crystal & symmetry & theory & volume [Å^3/atom] \\
\hline
Ba2TiSnO6 & P4/mmm, no. 123 & PET-MAD-S 1.6+D3(BJ) (machine-learned potential) & 13.3 \\